DFT results

K2YBiSeS3 (space group Pm, #6) | HSE06 | energy of mixing from K2YBiS4 and K2YBiSe4 in the P2/m structure 7.934 meV/atom